RhCl(PF3)2(ads) → Rh(PF3)2(ads) + Cl(ads) on the Rh(211) surface by optB88-vdW//rev-vdW-DF2 (remark: the same calculation in rev-vdW-DF2 missed its lab check; it probably has a faster way to split) → transition-state energy relative to the gas-phase reactant -4.16 eV
iPrOH adsorbed on β-Si3N4(0001) with 6.0 OH and 6.0 NH per nm², non-dissociative adsorption, θ = 0.67 nm⁻² by ωB97M-V//r2SCAN+rVV10 (remark: not checked against measurements; the surface is metastable, as it has a lower form) → adsorption energy E_ads (negative = exothermic) -0.83 eV
a-HfO2 (6.7 OH/nm²), reaction C6H6N* + H2 → aniline + H* at a full inhibitor layer of aniline (bound by aniline + OH* → C6H6N* + H2O; 4.2 per nm²), 1.19 nm² of surface per supercell by HSE06-D3(BJ)//r2SCAN+rVV10 (remark: r2SCAN+rVV10 missed its lab check on layers' densities and losses; a lower path may exist; one patch of a glass that a learned potential made) → reaction barrier from the adsorbed state 1.03 eV, E_TS relative to the separated reactants 0.96 eV
polar o-HfO2 with 3.12% of the cations replaced by Co and 1.56% of the O sites left vacant as compensation, fully relaxed, one Hf31CoO63 SQS, uniform switching through the tetragonal P4_2/nmc structure by GGA-PBEsol (remark: not checked against measurements) → polarisation switching barrier 63.5 meV per formula unit, energy of the switched state relative to the initial state, with the dopant sites unchanged 9.7 meV per formula unit, half the switched polarization along c 50.5 μC cm⁻²
non-crystalline In-Zn oxide of metal composition In:Zn = 1:1, O atom (bonded to 1 In and 3 Zn; 3.26 Å from the defect) at interstitial H (charge +1; as a hydroxyl; nearest metals Zn at 2.4 Å, In at 2.5 Å, Zn at 2.6 Å, In at 2.7 Å and Zn at 2.7 Å) by r²SCAN (remark: not checked against measurements; a learned potential made the glass; includes a lasting rearrangement of the glass; without the cell's charged background, about 0.2 eV higher per unit of positive charge; with the core hole its sign may differ) → O 1s binding energy shift in the initial-state approximation, relative to the O mean in the pristine film 0.43 eV, initial-state oxygen 1s core-electron binding energy minus that of the same atom without the defect 0.26 eV
low-density amorphous InGaZnO4 (5.24 g/cm³), In atom (bonded to 6 O; to 7 O without the defect; 2.93 Å from the defect) at an O vacancy holding two H (charge +2; as one H on metal and a hydroxyl; the missing O was bonded to 2 In and 2 Zn; nearest metals In at 2.0 Å, In at 2.2 Å, Zn at 2.2 Å, Zn at 2.3 Å and Ga at 3.4 Å) by r²SCAN (remark: not checked against measurements; a learned potential made the glass; without the cell's charged background, about 0.2 eV higher per unit of positive charge; with the core hole its sign may differ) → In 1s binding energy shift in the initial-state approximation, relative to the In mean in the pristine film -0.06 eV, initial-state indium 1s core-electron binding energy minus that of the same atom without the defect 0.11 eV
BCl3 on 1 ML Cl-capped Si(111) (one Cl atop each top Si), non-dissociative adsorption, θ = 0.87 nm⁻² by r2SCAN+rVV10 → d_min(Cl_ads···Cl_surf), nonbonded 3.68 Å, maximum adsorption-induced B–Cl bond length change 0.001 Å
the gas-phase dissociation ZnEt(vinyl) → Zn(vinyl) + C2H5 by PBE0-D3(BJ)//ωB97X-D3(BJ) (remark: not checked against measurements) → bond dissociation energy at 0 K 2.77 eV